Simulation summary

1. antiperovskite Sr3PbO in Pm-3m, biaxial ε∥ = -2%, (110) plane: HSE06 hybrid DFT strain-induced change in total energy 8.675 meV atom⁻¹, direction-averaged in-plane stress σip (positive for tension) -2.672 GPa
2. Cu2 Ge1 Hg1 Se2 Te2 in Fmm2, biaxial ε∥ = -0.8%, (010) plane: HSE06 hybrid DFT strain-induced change in total energy 1.049 meV atom⁻¹, direction-averaged in-plane stress σip (positive for tension) -0.809 GPa
3. Ag1 Cu1 Mg1 Sn1 Te4 in I-4, uniaxial strain ∥ [001]: +2%, transverse dimensions constant: DFT-LDA strain-induced change in total energy 2.313 meV atom⁻¹, uniaxial stress σ (positive in tension) 1.213 GPa
4. Bi1 In1 O4 in P2/c, biaxial ε∥ = +1.5%, (001) plane: DFT (PBEsol) strain-induced change in total energy 3.884 meV atom⁻¹, direction-averaged in-plane stress σip (positive for tension) 3.091 GPa
5. Au1 La1 S1 Sr1 Te2 in Cmcm, (001) plane strained biaxially by +1.6%, remaining dimensions unchanged: DFT (PBEsol) strain-induced change in total energy 4.890 meV atom⁻¹, direction-averaged in-plane stress σip (positive for tension) 1.680 GPa
6. In4GaPAs4 in R3m, +3% biaxial strain in the (0001) plane: PET-OMat-S (machine-learned potential) strain-induced change in total energy 16.37 meV atom⁻¹, direction-averaged in-plane stress σip (positive for tension) 2.996 GPa
7. Be1 Cd2 Te3 in P3m1, biaxial ε∥ = +1.2%, (0001) plane: SevenNet-0+D3(BJ) (machine-learned potential) strain-induced change in total energy 1.844 meV atom⁻¹, direction-averaged in-plane stress σip (positive for tension) 0.820 GPa
8. rock-salt SnTe in Fm-3m, +3% uniaxial strain along [110]: PET-MAD-S 1.6 (machine-learned potential) strain-induced change in total energy 3.333 meV atom⁻¹, uniaxial stress σ (positive in tension) 1.100 GPa